TiGeF6 in P2_13, (110) facet
functional: DFT (r2SCAN)
remark: perhaps lowered by a distortion
γ_surf: 0.2 J/m^2

Sc7Hg4B12 in R-3m, (001) facet
functional: DFT (r2SCAN)
γ_surf: 0.4 J/m^2

Ho2ScOs7B2 in R3m, (10-14) facet
functional: DFT (r2SCAN)
γ_surf: 2.3 J/m^2

Ni3Sn-type LaAl3, (0001) facet
functional: DFT (r2SCAN)
γ_surf: 1.3 J/m^2

Ga10Si2O19 in Cmc2_1, (010) facet
functional: DFT (r2SCAN)
remark: perhaps lowered by a distortion
γ_surf: 0.9 J/m^2

Ru2GaP in P2_1, (011) facet
functional: r2SCAN+rVV10
γ_surf: 2.2 J/m^2

SrLaHfTaO7 in Imma, (011) facet
functional: DFT (r2SCAN)
γ_surf: 1.4 J/m^2

W4C3O2 in R-3m, (01-15) facet
functional: DFT (r2SCAN)
γ_surf: 3.4 J/m^2